TaWCo6 (P4/mmm) / r2SCAN meta-GGA / V/N 11.5 Å3/atom
trigonal Tl₉Sb₂AsS₉ (#156), +1% biaxial strain parallel to (112̄0) / DFT (PBE) / V/N 30.5 Å3/atom